First-principles data

At the TASK level, carbon substituting for oxygen together with added hydrogen near the amorphous SiO2/amorphous InGaZnO4 interface (4.0 Å into the amorphous InGaZnO4 from interface 1) (remark: one site in one model; the glass itself may hold the carrier; the passivant doesn't stay bonded at the defect; includes a wider rearrangement of the stack; an unsure charge correction; its depth differs with its charge; the same calculation in HSE06 missed its lab check) shows a transition level above valence band of amorphous InGaZnO4 (+7/+5) of 1.53 eV.
At the HISS level, N on O's site near the interface of amorphous Al2O3 on amorphous InGaZnO4 (2.7 Å into the amorphous InGaZnO4 from interface 2) (remark: one site in one model; a metastable level in HSE06; the glass itself may hold the carrier; the defect moves or rebonds away from this site; a nearby site is lower; a lower state of another sort isn't counted; includes a wider rearrangement of the stack; an unsure charge correction; the same calculation in HSE06 missed its lab check) shows a transition level above valence band of amorphous InGaZnO4 (+4/+3) of 3.50 eV.